First-principles data

When LiBa3RuO6 (space group R-3c) is calculated with HSE, the computed Eg is 2.91 eV. We ran HSE on BiSF (space group P3m1, No. 156) and found that its computed Eg is 2.12 eV. When AuKPSeS2 (space group C2/m, No. 12) is calculated with HSE, the computed Eg is 2.21 eV. When CaAg2Na2Cl6 (space group C2/m, No. 12) is calculated with r²SCAN+rVV10, the computed Eg is 3.58 eV. When Ti6MgS12 (space group C2/m, No. 12) is calculated with HSE, the computed Eg is 0.00 eV. When CuC8H16S4I (space group I4, No. 79) is calculated with HSE, the computed Eg is 3.91 eV. When PaMg2Tl3Se6 (space group C2/m, No. 12) is calculated with HSE, the computed Eg is 1.79 eV. We ran r²SCAN on Ir6MnTi5 (space group P2/m, No. 10) and found that its computed Eg is 0.00 eV. When La2OSeF2 (space group R-3m, No. 166) is calculated with HSE, the computed Eg is 3.76 eV. We ran r²SCAN on Pd5MnSb (space group P4/mmm, No. 123) and found that its computed Eg is 0.00 eV. When Ga5Mg2 (space group I4/mmm, No. 139) is calculated with r²SCAN, the computed Eg is 0.00 eV. When RhAc4O7 (space group C2/m, No. 12) is calculated with HSE, the computed Eg is 0.97 eV. When Au2Lu5Te2 (space group Cmce, No. 64) is calculated with r²SCAN+rVV10, the computed Eg is 0.00 eV. We ran HSE on Al2Bi2Cs2O7 (space group P-3m1, No. 164) and found that its computed Eg is 4.71 eV. We ran HSE on Co3NiTlO8 (space group C2/m, No. 12) and found that its computed Eg is 1.26 eV. When GaCuBrCl3 (space group P1, No. 1) is calculated with HSE, the computed Eg is 3.73 eV. We ran HSE on CsI2 (space group C2/m, No. 12) and found that its computed Eg is 1.99 eV. We ran HSE on U2ErO2S3 (space group I4/mmm, No. 139) (remark: 4f levels left out) and found that its computed Eg is 0.00 eV. We ran HSE on PdAcKO3 (space group C2/m, No. 12) and found that its computed Eg is 1.96 eV. When In4ScLiS8 (space group R3m, No. 160) is calculated with r²SCAN, the computed Eg is 1.40 eV. We ran r²SCAN on BiSm3O7 (space group Cmcm, No. 63) (remark: 4f levels left out) and found that its computed Eg is 1.74 eV. We ran r²SCAN on InIrSb (space group F-43m, No. 216) and found that its computed Eg is 0.00 eV. We ran HSE on Ta2PdSe2S4 (space group C2/m) and found that its computed Eg is 0.00 eV. When GeSF2 (space group Pnna, No. 52) is calculated with HSE, the computed Eg is 4.31 eV.